formula	space group	functional	remark	ε(0)
GaSeTe	P1	DFT-PBEsol	doubtful	32.3
Rb₄WO₅	I4	DFT-PBEsol	-	8.3
KPtO₆I	P312	DFT-PBEsol	-	7.2
Mg₂AgAlTe₄	I-42m	DFT-PBEsol	-	9.1